Simulation summary

Compound, Space group, Case, Functional, Remark, Result
Ag4Pb2SiGeS8, C2, -, RPBE, -, density of electronic states g(E) within roughly 0.4 eV on either side of the Fermi level 0.118 states/eV per atom
TiMoS3Te, P3m1, -, PBE+D3(BJ), -, density of electronic states g(E) within roughly 0.4 eV on either side of the Fermi level 0.405 states/eV per atom; maximum local spin moment 0.034 Bohr magnetons
Ti3Mo3C2P4, P-3m1, "point defect P_C×, 48 atoms per supercell", r²SCAN, -, density of electronic states g(E) within roughly 0.4 eV on either side of the Fermi level 0.413 states/eV per atom
CsBiO3, Pm-3m, -, r2SCAN+D4, -, density of electronic states g(E) within roughly 0.4 eV on either side of the Fermi level 0.374 states/eV per atom
Mg2Ir4GaSb, R-3m, "neutral Ir vacancy (8-fold site), 32-atom cell", GGA-PBE, doubtful, density of electronic states g(E) within roughly 0.4 eV on either side of the Fermi level 0.328 states/eV per atom
AgAl3, P4/mmm, under -1% of biaxial strain in the (001) plane, GGA-PBE, -, density of electronic states g(E) within roughly 0.4 eV on either side of the Fermi level 0.318 states/eV per atom
PbSi5, P3m1, -, GGA-PBE, -, density of electronic states g(E) within roughly 0.4 eV on either side of the Fermi level 0.151 states/eV per atom
Pd2GeSi, Pmc21, -, r²SCAN, -, density of electronic states g(E) within roughly 0.4 eV on either side of the Fermi level 0.270 states/eV per atom
Sn3C5, P-43m, -, GGA-PBEsol, -, density of electronic states g(E) within roughly 0.4 eV on either side of the Fermi level 0.183 states/eV per atom
Hf2ZrCN2, Pm, -, GGA-PBE, -, density of electronic states g(E) within roughly 0.4 eV on either side of the Fermi level 0.268 states/eV per atom
Ni3Al5, P4/mmm, -, GGA-PBEsol, -, density of electronic states g(E) within roughly 0.4 eV on either side of the Fermi level 0.319 states/eV per atom
BaAu5, P6/mmm, -, LDA, -, density of electronic states g(E) within roughly 0.4 eV on either side of the Fermi level 0.384 states/eV per atom